Formula; Space group; System; Functional; Remark; net magnetization [μB per atom]
InGdN2; R-3m; (11-20) slab, 7.0 Å thick; HSE06+D3(BJ); -; 1.75
PtNi; -; (100)-oriented film, around 9 Å thick, {111} surface in the parent cubic setting, substitutional Pd on the outermost Pt sites; r2SCAN; -; 0.62
VNbHf6N8; P2/m; -; PBE; -; 0.06
RuPt3Ni2; C2/m; -; PBE; -; 0.32
Ni5Pd2; C2/m; (100) slab, 4.0 Å thick; LDA; -; 0.62
ilmenite NiTiO3; R-3; (0001) surface, 9.2 Å film; PBE; -; 0.40
CoH; Fm-3m; -; r2SCAN; -; 0.68
epsilon-FeSi; P213; (001) surface, 8.8 Å film; PBEsol; -; 0.25
NiFeBa2F8; Cm; -; PBEsol; -; 0.50
VHfS4; P2/m; sheet, 1 layer; HSE06; -; 0.17
PdPtFe2; Pmmm; (110) slab, 8.7 Å thick; WC; -; 1.70
Ni2PrB2C; I4/mmm; (100) slab, 3.6 Å thick; PBEsol; -; 0.34
NiP2O6; P-31m; (11-20) slab, 9.0 Å thick; PBEsol; not the ground state; 0.22
ordered CoNiAl0.5In1.5; I4mm; -; RPBE; -; 0.18
ZrFeBiPbO6; Imm2; -; mBJ; -; 0.50
VTaN2; P-6m2; (11-20) slab, 8.5 Å thick; PBE; -; 0.16
Co2PdPt; Pmmm; (110) slab, 8.7 Å thick; r2SCAN+rVV10; -; 1.23
NiMnP; Pnma; -; PBE; -; 0.73
molysite (FeCl3); -; -; r2SCAN+rVV10; not the ground state; 1.25
VHfO4; Pc; (010) slab, 4.9 Å thick; PBE; -; 0.17
O3-type NaCrS2; R-3m; (11-20) surface, 3.5 Å film; PBE; -; 0.75
L10 NiFe; -; (110) slab, 7.0 Å thick; PW91; -; 1.68
Ni4Pd2Fe; C2/m; (100) slab, 8.5 Å thick; r2SCAN; -; 1.00
MnGaAlSe4; R3m; -; vdW-DF-C09; -; 0.64
MnLaAs; P4/nmm; (100) slab, 8.0 Å thick; PBEsol; -; 0.53
MnRh; Pm-3m; (110) surface, 12.7 Å film; PBEsol; -; 2.04
hexagonal BaVSe3; P63/mmc; -; PBE; -; 0.17
Mn2SrP2; P-3m1; (11-20) slab, 5.7 Å thick; r2SCAN; -; 1.19
Al4Ni3Co; Im-3m; -; LDA; -; 0.00
CrOCl; -; ultrathin sheet; HSE06; -; 1.00
hcp Co; P63/mmc; (0001) surface, 10.1 Å film; PBE; -; 1.62
CrS2; I-42d; -; PBE; -; 0.67